ωB97M(2)//PBE0-D3(BJ) predicts that the gas-phase reaction BMe2(NHtBu) → BMe2 + NHtBu (remark: not checked against measurements) has a bond-breaking enthalpy at 298 K of 544.7 kJ mol⁻¹.